Simulation summary

## an extra Mo atom in amorphous GeS2, mean over cells' lowest sites
DD-PBE0 on r2SCAN geometries results
remark: not checked against measurements; a learned potential made the glass; the guest binds to a flaw of the glass in some cells; this method may prefer other sites
(3+/+) CTL above the VBM: 0.32 eV

## bixbyite In2O3, defect pair of a N-on-O substitution and a W-on-In substitution, charge +2, C1 symmetry, atom: the defect's N, with 1 W, 3 In and 4 O as neighbours
r2SCAN results
Einstein frequency along the stiffest axis (all other atoms fixed): 869 cm-1
Einstein-oscillator wavenumber ν̃_E for one atom vibrating along its second-stiffest axis in an otherwise rigid lattice: 411 cm-1
single-atom vibrational frequency in the softest direction with all other atoms frozen: 362 cm-1